DFT results

α-Al2O3 (R-3c), Ga on Al's site next to Zn on Al's site, charge -1, atom: Zn with 6 O at 1.94 to 2.19 Å, part of the defect by r2SCAN meta-GGA → ground-state Bader charge of Zn 1.35 e